compound & symmetry & case & theory & remark & surface energy [J/m2] & observed \\
\hline
YGeBi & Cmcm & (001) surface, 12.4 Å film & HISS & doubtful: it includes the strain energy of another functional's geometry & 0.70 & - \\
Cd5S2Se3 & C2 & (100) surface, 4.7 Å film & r2SCAN & - & 0.60 & - \\
V & Im-3m & (111) surface, 7.7 Å film & r2SCAN & - & 2.94 & V (bcc, Im-3m): mean surface energy = 2.5 J/m² \\
PtCo$_4$Ir$_2$(100) surface & Imm2 & 3.9-Å-thick slab & PET-OMat-S (machine-learned potential) & - & 2.44 & - \\
scandium sesquiselenide(010) surface & P2$_1$/m & 3.8-Å-thick slab & r²SCAN+D3(BJ)-ATM & - & 0.59 & - \\
PtSeTe(010) surface & P2$_1$/m & 5.9-Å-thick slab & PBEsol & - & 0.88 & - \\
W$_5$Ta(110) surface & C2/m & 9.0-Å-thick slab & r²SCAN+SOC & doubtful: it includes the strain energy of another functional's geometry & 4.03 & - \\
TiZnBaSe$_4$(100) surface & P4/nbm & 16.3-Å-thick slab & r²SCAN+D3(BJ) & - & 0.34 & - \\
L12 CrPt3 & Pm-3m & (311) surface, 3.5 Å film & PET-OMat-S (machine-learned potential) & - & 2.07 & - \\
SnAu$_2$Sb$_2$(0001) surface & R$\bar{3}$m & 8.0-Å-thick slab & MS-B86bl & doubtful: it includes the strain energy of another functional's geometry & 0.60 & - \\
CrRbSe$_2$(11$\bar{2}$0) surface & R$\bar{3}$m & 7.6-Å-thick slab & r2SCAN & - & 0.47 & - \\
Au6Cu7 & R-3m & (10-11) surface, 8.4 Å film & HSE06 & doubtful: it includes the strain energy of another functional's geometry & 1.03 & - \\
TiCrC & R3m & (11-20) surface, 10.3 Å film & HSE06 & doubtful: it includes the strain energy of another functional's geometry & 2.83 & - \\
CuCo$_3$Nb$_2$(010) surface & Ama2 & 4.1-Å-thick slab & PBEsol & - & 2.62 & - \\
GaInAg$_2$Te$_4$(100) surface & I$\bar{4}$2m & 9.4-Å-thick slab & r2SCAN & - & 0.50 & - \\
MgAg3In3 & R-3 & (0001) surface, 11.1 Å film & PET-OMAD-S (machine-learned potential) & - & 0.90 & - \\